aqueous-phase oxidation of SiH₂F-SiH₃ (a model cluster for silicon) by ClO⁻ at the Si-Si bond, stepwise oxidative pathway, 1 M etchant, 3 added explicit waters | ωB97M-V/SMD//B3LYP-D4 (remark: this method missed its lab check; no saddle was found, so a constrained structure stands in for it) | ΔE_elec of TS1 (Si-O formation) vs. separated reactants -21.2 kJ mol⁻¹
SiH₂(OH)-SnH₃ + H₂O₂ reaction in water (Si–Sn bond oxidation, cluster model of SiGeSn), stepwise oxidative pathway, 1 M etchant, 3 added explicit waters | ωB97M-V/SMD//B3LYP-D4 (remark: this method missed its lab check) | electronic energy of the first transition state (Si–O bond formation with 2 hydrogen transfers) with respect to the isolated reactants 19.4 kJ mol⁻¹ | electronic energy of adduct IM1 with respect to the separated reactants 17.0 kJ mol⁻¹ | electronic energy change from the isolated reactants to transition state 2 (2 transfers of hydrogen) 18.8 kJ mol⁻¹ | ΔE_elec of INT2 (adduct) vs. separated reactants -16.9 kJ mol⁻¹ | electronic energy of the third transition state relative to the separated reactants (Sn-O forms, Si-Sn breaks, O-O breaks and H transfer) 21.6 kJ/mol
aqueous cleavage of the Si-O bond of Si-OH at a corner of the cube Si8O12, whose other corners bear H (a cluster model of SiO2) by HF, explicit solvation by 3 further H2O, 1 mol dm⁻³ etchant, by an associative mechanism | ωB97M-V/SMD//B3LYP-D4 (remark: this method missed its lab check) | electronic energy of the first transition state (Si–F bond formation with 2 hydrogen transfers) with respect to the isolated reactants -1.0 kJ mol⁻¹ | electronic energy of adduct IM1 with respect to the separated reactants -9.5 kJ mol⁻¹ | electronic energy change from the isolated reactants to transition state 2 (2 transfers of hydrogen) 6.2 kJ mol⁻¹ | ΔE_elec of INT2 (adduct) vs. separated reactants -20.6 kJ mol⁻¹ | electronic energy ΔE of the third TS (rupture of the Si–O bond) measured from the isolated reactants -19.8 kJ mol⁻¹